Calculated properties

r²SCAN run on indium gallium sulfide (InGa2S4) (Fd-3m) finished: bulk modulus B = 72 GPa
r2SCAN+rVV10 run on intermetallic Ta3Ni7 (P-1) finished: bulk modulus B = 249 GPa